[r²SCAN+rVV10] a free-standing (201) film of 7 cation layers cut from antipolar orthorhombic (Pbca) Hf0.5Zr0.5O2, indexed on a 10.0 × 5.2 × 5.1 Å cell, Hf and Zr in alternate planes, bare (remark: not checked against measurements; the k-mesh can miss a band edge): ionisation energy on the higher-vacuum-level side = 6.10 eV, ionisation energy on the lower-vacuum-level side = 6.06 eV, higher-vacuum-level-side electron affinity = 1.95 eV, electron affinity (EA) on the lower-vacuum-level side = 1.91 eV, calculated VBM–CBM gap (counting any surface states) = 4.16 eV
[r²SCAN+rVV10] a free-standing (100) film of 12 cation layers cut from tetragonal (P42/nmc) ZrO2, indexed on a 3.6 × 3.6 × 5.2 Å cell, bare (remark: the same calculation in HSE06 missed its lab check; the k-mesh can miss a band edge): ionisation energy I from bulk Ev (mean of top and bottom faces) = 6.21 eV
[r²SCAN+rVV10] slab model of the orthorhombic Pca21 HfO2 (010) surface (free-standing, 6 cation layers), top and bottom surfaces each with 2 adsorbed H2O per 26 Å² cell, polar direction c (remark: not checked against measurements; sensitive to the arrangement of H; the k-mesh can miss a band edge): ionization energy averaged over both surfaces = 7.27 eV, E_vac − E_CBM averaged over both faces = 2.23 eV, calculated VBM–CBM gap (counting any surface states) = 5.04 eV
[one-shot HSE06 on r²SCAN+rVV10 orbitals and geometries] a free-standing (001) film of 4 cation layers cut from α-PbO2-type (Pbcn) TiO2, indexed on a 4.5 × 5.5 × 4.9 Å cell, bare (remark: this method missed its lab check; the k-mesh can miss a band edge): ionisation energy I from bulk Ev (mean of top and bottom faces) = 8.13 eV
[one-shot HSE06 on r²SCAN+rVV10 orbitals and geometries] freestanding corundum-type Ga2O3 (α phase, R-3c) nanosheet with (11-20) faces and a thickness of 5 cation layers, 5.0 x 5.0 x 13.4 Å reference cell for hkl, uncovered surfaces (remark: not checked against measurements; the k-mesh can miss a band edge): ionization energy averaged over both surfaces = 8.27 eV, E_vac − E_CBM averaged over both faces = 4.71 eV, calculated VBM–CBM gap (counting any surface states) = 3.57 eV